Computed values

[AM05] orthorhombic MgCdSSe [Pmm2], at p = 0.5 GPa: computed VBM–CBM gap = 1.65 eV